DFT results

When a surface Rh atom (bonded to H and 9 Rh, and to Si of the adsorbate; 0.1 Å above the adsorbate-free surface's top heavy atom; one of 2 alike) beside reacted SiH3 (split into SiH (on Rh) and 2 × H (on Rh)) on bare Rh(111) slab (coverage 1.01 per nm²) is calculated with PBEsol ΔSCF on r2SCAN+rVV10 geometries (remark: its lab check passed, but had no case like this; other products may be lower), the Fermi-referenced Rh 3d5/2 XPS binding energy calibrated to a single measured peak is 306.98 eV and the ΔBE(Rh 3d5/2) vs. the substrate peak is -0.24 eV.